Simulation summary

- cubic LiNi2Si [Fm-3m], gallium-on-silicon substitution, substituted fraction x = 1/8: DFT-r2SCAN lattice constant a 5.503 Å, doped-site bond distance d_avg, averaged over the 8 nearest neighbours 2.447 Å, atomic volume change ΔΩ/Ω_0 1.004 %
- Hf2ZrC2N [P3m1]: DFT-r2SCAN formation energy from the elements -1.45 eV atom⁻¹
- tetragonal Sr4Mg3Al [P4/mmm], neutral antisite strontium on the magnesium sublattice (8-fold site), pure-element reservoirs, 32-atom supercell: DFT-HSE06 (remark: doubtful: it includes the strain energy of another functional's geometry) formation enthalpy 0.64 eV
- monoclinic Cu2HfSe3 [P2_1/m], neutral antisite copper on the hafnium sublattice, pure-element reservoirs, 24-atom supercell: r2SCAN+D3(BJ) formation enthalpy 4.49 eV
- θ-Al2O3 [C2/m], molybdenum-on-aluminum substitution (6-fold site), substituted fraction x = 1/12: GAM M_tot per cell 3 Bohr magnetons
- tetragonal Hf4VN4(110) [I4/m], slab thickness = 14.6 Å: DFT-HSE06 calculated band-gap energy 0.00 eV
- PtSSe [P3m1], neutral Se interstitial, 36-atom cell: r2SCAN+D3(BJ) maximum host-atom displacement Δr_max 1.383 Å
- Hf3Rh2CuGaAl2 [Cm], Sn substituting for Al, 1 in 6: r2SCAN+SOC (remark: doubtful: the average over energy may be far from the value at the Fermi level itself, and can even change the other way) density of states within about 0.4 eV of the Fermi energy 0.319 states/eV per atom
- hexagonal YNi3AlB [P6/mmm], neutral antisite nickel on the boron sublattice, 36-atom supercell: BEEF-vdW density of states within about 0.4 eV of the Fermi energy 0.586 states/eV per atom
- monoclinic Fe5O8(100) [C2/m], slab thickness = 14.3 Å: DFT-HSE06 largest atomic spin magnetic moment 4.185 Bohr magnetons
- monoclinic BaSr4O5(010) [C2/m], slab thickness = 7.3 Å: DFT-HSE06 surface formation energy 1.03 J m⁻²
- LaZnAsN [P63mc], (11-20) surface, 6.0 Å film: GAM workfunction 3.98 eV